Simulation summary

LiAg24Ca7F48 (P1) / r2SCAN / mass density 5.45 g cm⁻³ / E_compound − E_competing phases 48 meV/atom / E_coh per atom 3.63 eV atom⁻¹
magnesium ruthenium silicide MgRuSi (Fdd2, no. 43) / r2SCAN / mass density 6.11 g cm⁻³ / E_compound − E_competing phases 185 meV/atom / E_coh per atom 4.56 eV atom⁻¹
GdAg₁₄Cd₆InSn₆Te₁₄Se₁₄ (P1, no. 1) / r2SCAN+rVV10 / mass density 5.98 g cm⁻³ / E_compound − E_competing phases 74 meV/atom / E_coh per atom 3.08 eV atom⁻¹
Cs3Ti12Al2Sb6 (C2/m) / r2SCAN+rVV10 / mass density 5.21 g cm⁻³ / E_compound − E_competing phases 141 meV/atom / E_coh per atom 4.16 eV atom⁻¹ / DOS at EF 0.57 per eV per atom
yttrium bismuth oxide Y₃Bi₅O₁₂ (I2₁3, no. 199) / r2SCAN+U / mass density 7.56 g cm⁻³ / E_compound − E_competing phases 81 meV/atom
orthorhombic nickel diselenide / r2SCAN / mass density 6.42 g cm⁻³ / E_compound − E_competing phases -32 meV/atom / E_coh per atom 3.56 eV atom⁻¹ [observed: density 6.73 g/cm³ (marcasite, from X-ray cell)]
Pd-Zn compound Pd₂Zn₅ (Ibam, no. 72) / r2SCAN / mass density 8.91 g cm⁻³ / E_compound − E_competing phases 66 meV/atom / E_coh per atom 2.55 eV atom⁻¹ / DOS at EF 0.29 per eV per atom
Zr3C2 (R-3m) / r2SCAN+rVV10 / mass density 6.25 g cm⁻³ / E_compound − E_competing phases 67 meV/atom / E_coh per atom 7.51 eV atom⁻¹ / DOS at EF 0.21 per eV per atom
Cs₃Ta₁₄W₈Sn₂Sb₄ (C2/m, no. 12) / r2SCAN+rVV10 / mass density 12.10 g cm⁻³ / E_compound − E_competing phases 80 meV/atom / E_coh per atom 6.74 eV atom⁻¹ / DOS at EF 0.61 per eV per atom
Y-Pt-Cu-Zn compound Y₆PtCu₂₃Zn₆ (P3m1, no. 156) / PBEsol / mass density 8.30 g cm⁻³ / E_compound − E_competing phases 14 meV/atom / DOS at EF 0.52 per eV per atom
NaBa₄Lu₃H₆O₆ (R3̄, no. 148) / r2SCAN / mass density 5.77 g cm⁻³ / E_compound − E_competing phases 56 meV/atom / E_coh per atom 4.76 eV atom⁻¹
CsSc6Ir6Al2Te2 (P-4m2) / r2SCAN / mass density 8.61 g cm⁻³ / E_compound − E_competing phases 30 meV/atom / E_coh per atom 5.82 eV atom⁻¹ / DOS at EF 0.32 per eV per atom